First-principles data

* amorphous InGaZnO4 of low density (4.75 g/cm³), O atom (bonded to 1 In and 2 Ga; 2.92 Å from the defect) at an O vacancy (charge 0; the missing O was bonded to 3 In; nearest metals In at 1.8 Å, In at 1.9 Å, In at 2.3 Å, Ga at 3.2 Å and Zn at 3.6 Å): r²SCAN (remark: not checked against measurements; a learned potential made the glass; with the core hole its sign may differ) initial-state contribution to the O 1s binding energy shift from the average over O atoms in the defect-free film 0.60 eV, initial-state O 1s core-level binding energy shift relative to the same atom in the defect-free structure 0.14 eV